First-principles data

HSE06+SOC gives holes in lutetium rhodium carbide LuRh3C (space group Pm-3m) a S (300 K, doping 1e+18 cm⁻³) of -11 μV/K, a S (300 K, doping 1e+19 cm⁻³) of -11 μV/K, a S (300 K, doping 1e+20 cm⁻³) of -7 μV/K and a S (300 K, doping 1e+21 cm⁻³) of 39 μV/K.

r2SCAN+SOC gives holes in barium yttrium silver sulfide Ba2YAg5S6 (space group C2/m) a S (300 K, doping 1e+18 cm⁻³) of 502 μV/K, a S (300 K, doping 1e+19 cm⁻³) of 307 μV/K, a S (300 K, doping 1e+20 cm⁻³) of 133 μV/K and a S (300 K, doping 1e+21 cm⁻³) of 42 μV/K.

HSE06+SOC predicts that holes in barium strontium zirconium oxide BaSr2ZrO5 (space group Immm) has a S (300 K, doping 1e+18 cm⁻³) of 745 μV/K, a S (300 K, doping 1e+19 cm⁻³) of 546 μV/K, a S (300 K, doping 1e+20 cm⁻³) of 349 μV/K and a S (300 K, doping 1e+21 cm⁻³) of 160 μV/K.

r2SCAN+SOC gives electrons in barium strontium germanide BaSrGe (space group Pnma) (remark: The undoped crystal's own electrons and holes change the coefficient by 10 μV/K or more up to 10¹⁸ per cm³ at 300 K, up to 10¹⁹ at 600 K and up to 10¹⁹ at 900 K, and the second set's often at heavier doping and lower temperature too. Those values hang on the gap, and on giving electrons and holes the same relaxation time. r2SCAN usually makes a gap too narrow. HSE06 gives these bands a gap of 0.36 eV) a S (300 K, doping 1e+18 cm⁻³) of -289 μV/K, a S (300 K, doping 1e+19 cm⁻³) of -131 μV/K and a S (300 K, doping 1e+20 cm⁻³) of -45 μV/K.